DFT results

Ag2SnCdCl6 (silver tin cadmium chloride) (R3, No. 146) was studied in HSE06, where its theoretical band gap equals 3.64 eV.
B2 NiMn ([111] axis strained uniaxially by +3%) was studied in HSE06, where its theoretical band gap equals 0.00 eV. When unstrained NiMn (L1_0, P4/mmm) is measured, the band gap is 0 eV (a metal, no gap).
hexagonal CdS ([0001] axis strained uniaxially by +1%) was studied in PBEsol, where its theoretical band gap equals 1.06 eV. Experiment gives unstrained CdS (greenockite, P63mc) a band gap of 2.4 eV.
Within HSE06, MoSiGe (P3212, No. 153) (external pressure of 3 GPa) is found to have a theoretical band gap of 0.49 eV.
PdSe2Br2Cl4 (P-1, No. 2) (external pressure of 4 GPa) was studied in r2SCAN+D3(BJ), where its theoretical band gap equals 1.46 eV.
intermetallic TiRe2Mo (Fm-3m, No. 225) was studied in BEEF-vdW, where its theoretical band gap equals 0.00 eV.
Within HSE06, intermetallic VPd2Pt (P4/mmm, No. 123) (-2.4% (100) biaxial strain, out-of-plane dimension fixed) is found to have a theoretical band gap of 0.00 eV.
rock-salt InN (Fm-3m, No. 225) was studied in vdW-DF2, where its theoretical band gap equals 0.00 eV. Experiment gives InN (P63mc) a band gap of 0.7 eV (approximate).
Within r2SCANh, α-GeS is found to have a theoretical band gap of 1.84 eV. Experiment gives it a band gap of 1.6 eV.
antiperovskite Mg3NBi was studied in MVS, where its theoretical band gap equals 1.57 eV.
Ra2ZnSO6 (Fm-3m) was studied in M11-L, where its theoretical band gap equals 0.00 eV.
ordered Sn0.25Si0.75 (Pmmn, No. 59) (ε_biax = -2.25% in the (010) plane) was studied in B1WC (remark: doubtful), where its theoretical band gap equals 0.72 eV.
Mg2ZnO3 (magnesium zinc oxide) (P-6m2, No. 187) (+2% (0001) biaxial strain, out-of-plane dimension fixed) was studied in M06, where its theoretical band gap equals 4.20 eV.
Within mTASK, BaCdCu2P2 (barium cadmium copper phosphide) (P-3m1, No. 164) (lattice parameters set to BaMgCu2P2 values) (remark: doubtful: so small a gap may close between the k-points) is found to have a theoretical band gap of 0.06 eV.
intermetallic Cu3Ni (Pmm2, No. 25) was studied in r²SCAN, where its theoretical band gap equals 0.00 eV. Experimentally, Cu0.75Ni0.25 (alloy, Fm-3m) has a band gap of 0 eV (metallic, no gap).
LuCu4In (F-43m) (+1.2% biaxial strain in the (001) plane) was studied in HSE06, where its theoretical band gap equals 0.00 eV.